Computed values

## gas-phase oxidative addition Ru(acac)2(CO) + SiH2Cl2 → RuH(SiHCl2)(acac)2(CO), acac: acetylacetonate
ωB97X-D3(BJ) results
remark: the bond is only partly broken in the product
net atomic charge of Ru in the product from Hirshfeld population analysis: 0.42 e

## the gas-phase oxidative addition RuCl4 + HCl → RuHCl5
ωB97X-D3(BJ) results
remark: spin-contaminated; a species has a lower, rearranged form
net atomic charge of Ru in the product from Hirshfeld population analysis: 0.52 e